monoclinic LiVMoO6 (Cm, No. 8), ion: Li, by: vacancy, directions: 1 by a learned potential (on structures that it relaxed and DFT didn't) -> E_m(V_Li) along the lowest-barrier path (MLIP) 0.32 eV